Q: What does r²SCAN+rVV10 give for tetragonal SrSn$_{3}$Te$_{4}$ (space group P4/mmm)?
A: The Bader volume averaged over Sr sites is 19.7 Å^3, the Bader volume averaged over Sn sites is 26.6 Å^3 and the Bader volume averaged over Te sites is 41.6 Å^3.

Q: What does r2SCAN give for cubic CaRhPdIn (space group F$\bar{4}$3m)?
A: The average volume per atom is 18.2 Å3/atom.

Task: estimate the r2SCAN result for orthorhombic Nb$_{2}$RhAu$_{2}$ (space group Immm).
Answer: E$_{f}$ -0.26 eV per atom

Q: What does r2SCAN give for tetragonal Zr$_{2}$NbZn (space group P4/mmm)?
A: The reflectance at 450 nm is 55 %, the reflectance at 550 nm is 51 %, the reflectance at 633 nm is 51 % and the reflectance at 650 nm is 51 %.